Simulation summary

pre-reaction complex of the gas-phase protolysis CuCl + H$_2$O$_2$ → Cu(OOH) + HCl, spin-zero state | PW6B95-D3(BJ)//ωB97X-D3(BJ) (remark: not checked against measurements) | ΔH_298 with respect to the isolated reactants -90.8 kJ/mol
wurtzite Al$_{0.75}$Sc$_{0.25}$N containing 8.33 at.% yttrium relative to total cations, (0001)-oriented film at +1% epitaxial strain, biaxial, one Al$_{32}$Sc$_{12}$Y$_4$N$_{48}$ special quasirandom structure, uniform switching through the hexagonal layered (h-BN-type) phase | DFT-PBEsol (remark: not checked against measurements) | polarisation switching barrier 171.8 meV per formula unit | ΔE between final and initial polarization states, E$_{final}$ − E$_{initial}$, with dopants kept on their original sites 12.4 meV per formula unit
bond scission in a free Ta(SiH$_3$)Cl$_4$ molecule to form TaCl$_4$ and SiH$_3$ | PBE0-D3(BJ)//ωB97X-D3(BJ) (remark: not checked against measurements) | bond dissociation energy D_0 1.89 eV
hawleyite (cadmium monosulfide), tungsten on the cadmium site | hybrid DFT (HSE06) | W–S nearest-neighbour bond length for charge +4 2.19 Å | off-center displacement of W (charge state +4) 0.03 Å | W–S nearest-neighbour bond length for charge +3 2.24 Å | off-center displacement of W (charge state +3) 0.02 Å | W–S nearest-neighbour bond length for charge +2 2.32 Å | off-center displacement of W (charge state +2) 0.02 Å
hybrid organosilica glass (SiCOH) with CH$_2$ substituted for one in four bridging oxygens (simulation cell Si$_{32}$C$_{16}$O$_{48}$H$_{32}$), reaction Si-O + H2 → Si-H + H-O of one molecule with one Si-O bond, at one 1.62 Å bond picked for a low product, with the attacked Si bonded to 4 O, and the leaving O to 2 Si at an angle of 162° to the bond, at the transition state | r2SCAN+rVV10 (remark: the glass is a bond-switching model) | partial charge of the attacked silicon from Bader analysis 3.21 e | leaving O Bader charge -1.53 e | Bader effective charge of the attacking H atom from the molecule -0.58 e | QTAIM charge of the transferred H atom 0.54 e
gaseous MoO2Cl(NEtMe), name: chloro(ethylmethylamido)dioxomolybdenum | binary-encounter-Bethe (BEB) theory on Hartree-Fock orbitals with an ωB97M-V threshold (remark: not checked against measurements; Hartree-Fock's electronic state may differ from DFT's) | total cross section for ionization by electron impact at 70 eV 18.1 Å² | total cross section for ionization by electron impact at 100 eV 18.2 Å² | total cross section for ionization by electron impact at 200 eV 15.0 Å² | total cross section for ionization by electron impact at 500 eV 9.09 Å² | total cross section for ionization by electron impact at 1000 eV 5.58 Å²
O interstitial defect in amorphous InGaZnO$_4$, at a site where it rests at charge 0 as a peroxide ion, with O bonded to In at 2.22 Å, and O bonded to Ga at 1.92 Å, Ga at 2.08 Å, In at 2.39 Å | hybrid DFT (HSE06) (remark: a learned potential made the glass; not checked against measurements, and a related check on crystals missed; a single hole may be bound too weakly; one site in one model; includes a lasting rearrangement of the glass) | U_eff -0.25 eV
Ga in place of one Ru atom in the top plane of the Ru(10-10) surface | rev-vdW-DF2 (remark: this method missed its lab check on pure metals) | substitutional incorporation energy (Ga source: gaseous GaH$_3$ minus 3/2 H$_2$, Ru sink: crystalline Ru) -3.21 eV | segregation energy E$_{seg}$ with respect to the same type of site at a depth of 4.6 Å (negative if this site is favoured) -1.74 eV
gas-phase reaction Ge(OH)4 → Ge(OH)3 + OH | a collision-limit estimate on r2SCAN-D4//PBE0-D3(BJ) (remark: not checked against measurements) | upper limit of log10 k∞ (k∞ in s⁻¹) at 200 °C -27.3 | upper limit of log10 k∞ (k∞ in s⁻¹) at 300 °C -19.3 | upper limit of log10 k∞ (k∞ in s⁻¹) at 400 °C -13.7
niobium monophosphide in No. 109, slip by [100] on (010), interlayer distance across the slip plane: 1.67 Å | DFT (r2SCAN) (remark: not checked against measurements) | unstable stacking-fault energy, relaxed only along the normal 2510 mJ/m² | u$_{max}$/u$_{slip}$ on the γ-line, with relaxation only perpendicular to the slip plane 0.5 | peak restoring shear stress from the GSFE curve, normal-only relaxation 26.06 GPa
germanium–hydrogen bond cleavage by HF in aqueous media for germanium modeled as a GeH$_2$(GeH$_3$)–H cluster, microsolvated by 3 additional H2O, c(etchant) = 1 mol/L, direct path without an adduct | ωB97M-V/SMD//B3LYP-D4 (remark: this method missed its lab check; ωB97M-V's barriers for Ge and SiGe are far above those from measured etch rates) | activation free energy at 25 °C (largest rise from the reactants or any earlier minimum) 145.2 kJ/mol | common logarithm of the transition-state theory (TST) rate per bond per second in 1 molar etchant at 25 °C -12.6 | log10 of the dilute-limit bimolecular TST rate constant per bond in M⁻¹ s⁻¹ at 25 °C -12.6
the gas-phase dissociative ionization e⁻ + ZrCl4(NH3) → ZrCl4⁺ + NH3 + 2 e⁻ | PBE0-D3(BJ)//ωB97X-D3(BJ) (remark: not checked against measurements) | 0 K thermochemical threshold energy 12.04 eV
silicon (100) surface in the 2×1 reconstruction with one chlorine atom bonded to each dimer atom, C atom (in C6H10; bonded to 2 H and 2 C; one of 2 alike) of reacted 3-hexyne (turned into C6H10Cl (with Cl from the slab, on Si)), surface concentration Γ = 0.85 nm⁻² | HSE06 ΔSCF on r2SCAN+rVV10 geometries (remark: other products may be lower) | C 1s binding energy (referenced to the vacuum level of the adsorbate-free surface, calibrated to one measured line) 290.10 eV
amorphous HfO$_2$ with 6.7 OH/nm², reaction O-H* + Hf(NEtMe)4 → O-Hf(NEtMe)3* + HNEtMe (Hf(NEtMe)4 = tetrakis(ethylmethylamido)hafnium) at a full inhibitor layer of (dimethylamino)trimethylsilane (bound by SiMe3(NMe2) + H* → SiC3H9* + C2H7N; 2.5 per nm²), less one molecule per cell,, slab cell with a surface area of 1.19 nm² | optB88-vdW//r2SCAN+rVV10 (remark: not checked against measurements; one patch of a glass that a learned potential made) | energy change of reaction from isolated reactants to adsorbed products -1.77 eV | overall energy change of reaction from isolated reactants to isolated products -2.01 eV
the reaction Al(CH3)2Cl* → Al(CH3)2* + Cl* on Mo(111) | harmonic transition-state theory on RPBE//rev-vdW-DF2 | log10 k$_{fwd}$ (s⁻¹) at 200 °C 8.6 | log10 k$_{fwd}$ (s⁻¹) at 300 °C 9.2 | log10 k$_{fwd}$ (s⁻¹) at 400 °C 9.7 | log10 of the site-normalized backward rate constant in s⁻¹ at unit coverages, 300 °C 8.3 | log10 of the reactive sticking probability at 300 °C 0.0
the gas-phase dissociative electron attachment e⁻ + SiH2(NiPr2) → SiH2⁻ + NiPr2 | B2GP-PLYP-D3(BJ)//ωB97X-D3(BJ) (remark: not checked against measurements) | 0 K thermochemical threshold energy 1.97 eV
reaction Al(CH3CH(CH2)CH3)(dmap)* → Al(CH3CH(CH2)CH3)* + dmap* on Al-terminated θ-CuAl2(001), dmap: 1-dimethylamino-2-propoxide | RPBE//rev-vdW-DF2 (remark: DFT didn't follow the whole path) | E$_a$ from the adsorbed reactant 0.91 eV
Nb$_3$B$_4$ in No. 71, r2SCAN-optimized geometry with lattice parameters a < b < c | r2SCAN+SOC + Boltzmann transport with a constant mean free path (remark: not checked against measurements) | orbital contribution to the transverse MR ratio (3-axis avg., B·λ = 100 T·nm) 1.6 % | orbital contribution to the transverse MR ratio (3-axis avg., B·λ = 1000 T·nm) 39 % | three-axis-averaged longitudinal orbital magnetoresistance at Bλ = 100 T·nm 0.94 % | three-axis-averaged longitudinal orbital magnetoresistance at Bλ = 1000 T·nm 19 %
Ca and Si co-doped wurtzite AlN (8.33% and 8.33% of cation sites, respectively), (0001)-oriented film at +2% epitaxial strain, biaxial, one Al$_{40}$Ca$_4$Si$_4$N$_{48}$ special quasirandom structure, uniform switching through the hexagonal layered (h-BN-type) phase | r2SCAN+rVV10 | average anion displacement relative to the cations 1.118 Å | Z* of an anion averaged over its travel -3.04 e
amorphous In-Ga-Zn oxide (In:Ga:Zn = 3:1:1), In atom (with a share of the trapped electrons; neighbours O at 2.13, 2.14, 2.34 and 2.39 Å; nearest metal Ga at 2.68 Å; 1.66 Å from the defect) at an O vacancy (charge 0; the missing O was bonded to 1 In and 2 Ga; nearest metals Ga at 1.6 Å, In at 1.7 Å, Ga at 2.4 Å, Zn at 2.6 Å and In at 3.4 Å) | DFT (r2SCAN) (remark: a learned potential made the glass) | gain ΔN$_s$ in sphere-integrated s-state occupation, referenced to the same atom in the defect-free system 0.12
aqueous conversion of [MoO2(C4H3O6)(OH)(H2O)]²⁻ (distorted octahedral, singlet, ligand bound by 1 alcohol O and 1 carboxyl O, protonated at alcohol O) to [MoO2(C4H3O6)(OH)]²⁻ (octahedral, singlet, ligand bound by 1 alcohol O and 2 carboxyl O, protonated at alcohol O), balanced by liquid water; ligand, in any protonation state: L-tartrate | ωB97M-V/SMD//B3LYP-D4 with no outer waters (remark: not checked against measurements) | standard Gibbs energy change at 25 °C -10.8 kJ/mol
hydroxylated α-cristobalite SiO$_2$(101) with 4.9 single silanols per nm², etch step (*CH2)2(*O)SiF + H2O(g) → (*CH2)(*O)SiF(OH) + *CH3 (H2O breaking the Si-C back bond; CH2 in place of two of the site's O neighbours), A = 1.63 nm² per surface cell | transition-state theory on HSE06-D3(BJ)//r2SCAN+rVV10 (remark: r2SCAN+rVV10 missed its lab check on barriers) | log10(rate/s⁻¹) per free site, from the gas at 1 Torr and 25 °C -27.0 | log10(rate/s⁻¹) per free site, from the gas at 1 Torr and 250 °C -14.7 | log10(rate/s⁻¹) per free site, from the gas at 1 Torr and 600 °C -8.1 | log10 of the first-order rate constant in s⁻¹ for reaction of the adsorbed reactant at 25 °C -25.4 | log10 of the first-order rate constant in s⁻¹ for reaction of the adsorbed reactant at 250 °C -9.3 | log10 of the first-order rate constant in s⁻¹ for reaction of the adsorbed reactant at 600 °C -0.8
the gas-phase dissociative electron attachment e⁻ + SnCl2(AsH3) → SnCl(AsH3) + Cl⁻ | PBE0-D3(BJ)//ωB97X-D3(BJ) (remark: not checked against measurements) | 0 K thermochemical threshold energy 0.42 eV
P adatom on free-standing monolayer 2H-WS$_2$ | r2SCAN+rVV10 (remark: the same atoms are lower as another defect; not checked against measurements) | formation energy when neutral (from black P) 2.98 eV
amorphous In-Ga-Zn oxide (In:Ga:Zn = 2:2:1), O atom (bonded to 2 In and 1 Zn at 1.93 to 2.06 Å), defect-free, quenched sample 6 | HSE06 on r2SCAN geometries (remark: such values missed their lab check; a learned potential made the glass; the sign means little, as η is near 1) | ¹⁷O quadrupole coupling constant (C_Q) -4.66 MHz
tungstia in No. 14, antimony on the tungsten site | DFT (r2SCAN) (remark: this charge state isn't settled) | local magnetic moment on the Sb atom in charge state +2, within its PAW sphere -0.01 μ_B | local magnetic moment on the Sb atom in charge state 0, within its PAW sphere -0.01 μ_B
ScPdGa in No. 62, r2SCAN-relaxed structure, b < a < c | r2SCAN+SOC + Boltzmann transport with a constant relaxation time (remark: the same calculation in r2SCAN missed its lab check on Hall coefficients for a constant mean free path; a component's sign depends on the scattering that is assumed; so anisotropic that a polycrystal's value can lie far from the mean) | ordinary low-field Hall coefficient R$_H$ for B ∥ a at 295 K (negative for electrons) 5.04 ×10⁻¹⁰ m³/C | ordinary low-field Hall coefficient R$_H$ for B ∥ b at 295 K (negative for electrons) 1.24 ×10⁻¹⁰ m³/C | ordinary part of the weak-field Hall coefficient at 295 K for H//c (R$_H$ < 0 if electron-like) 0.744 ×10⁻¹⁰ m³/C | direction-averaged initial slope dρ_H/dB of the ordinary Hall resistivity at 295 K (negative if electron-like) 2.34 ×10⁻¹⁰ m³/C
a C dangling bond (backed by three Si) near the interface of SiO2 on the polar faces of 4H-SiC, 0.8 Å into the 4H-SiC from interface 2, the C face, (000-1), of 4H-SiC against SiO2, total charge 0, reaction: C-H + HCl → C-Cl + H2 | r2SCAN+rVV10 + transition-state theory with a kT/h prefactor (remark: one path at one site in one model; not checked against measurements) | common logarithm of the forward rate coefficient in s⁻¹, with zero-point correction, at 125 °C -63.4 | common logarithm of the forward rate coefficient in s⁻¹, with zero-point correction, at 400 °C -32.0 | common logarithm of the zero-point-corrected back-reaction rate in s⁻¹ at 125 °C -35.9 | common logarithm of the zero-point-corrected back-reaction rate in s⁻¹ at 400 °C -15.7
amorphous Si$_3$N$_4$, surface groups: 4.3 NH$_2$/nm² + 4.3 NH/nm², Mo(CO)6 adsorbed on a full inhibitor layer of acetylacetone (enol) (bound by Hacac + NH2* → C5H7O2* + NH3; 3.4 per nm²), less one molecule per cell,, 1.16 nm² periodic slab, gas held at 10 Pa | transition-state theory on r2SCAN+rVV10 (remark: not checked against measurements; one patch of a glass that a learned potential made; the slab has a lower form; with estimated vibrations) | log10(equilibrium coverage) of the molecularly adsorbed species at 250 °C, as a fraction of sites and with reactions neglected -7.1
the reaction RhCl(PF3)* → RhCl* + PF3* on Si-terminated MnP-type RhSi(011) (axes b < a < c) | RPBE//rev-vdW-DF2 (remark: a much lower path may exist) | E$_a$ from the adsorbed reactant 1.40 eV
disordered RuO2 layer on Ru(0001), with 3.8 OH per nm² (a model of ruthenium's native oxide), reaction O-H* + Hf(NMe2)4 → O-Hf(NMe2)3* + HNMe2 (Hf(NMe2)4 = tetrakis(dimethylamido)hafnium), 1.57 nm² cell | r2SCAN+rVV10 (remark: this method missed its lab check on barriers; a structure isn't fully relaxed; includes a change of the surface's moments; includes a rearrangement of the surface; one patch of a glass that a learned potential made) | activation energy from the adsorbed state 0.49 eV
α-aluminum(III) oxide in No. 167, pair made of carbon on the aluminum site and an oxygen vacancy, charge +1, atom: Al with 5 O at 1.81 to 1.94 Å, 2.0 Å from the defect | DFT (r2SCAN) | ground-state Bader charge of Al 2.48 e | Al Bader charge variation ΔQ with respect to the perfect lattice -0.03 e